Crystal	Space group	System	Method	Remark	Result
SnPbPt2Ti2 (211)	P-4m2	-	r2SCAN+rVV10	may be polar	surface energy σ 2.04 J m-2
Al2PdHf3	Fd-3m	-	r2SCAN	-	modulus of rigidity 64 GPa; modulus of elasticity in tension 165 GPa
Al2ZnSiN4	I-42m	-	HSE06	-	calculated E_gap 4.52 eV
Bi2Sr6Se3	C2/m	-	HSE06	-	calculated minimum direct energy gap 0.94 eV; calculated band gap with SOC 0.24 eV
Ta6Au2C3	R-3m	(0001) surface	r2SCAN	-	H2O adsorption energy ΔE_ads in the molecular state from r2SCAN -0.30 eV
RhYO3 (111)	Pnma	-	r2SCAN	may be polar	surface energy σ 2.01 J m-2
NbBa2As3	Pnma	-	HSE06	-	calculated minimum direct energy gap 1.08 eV
AlZn15	P-6m2	-	r2SCAN+rVV10	-	ΔE_f 0.01 eV per atom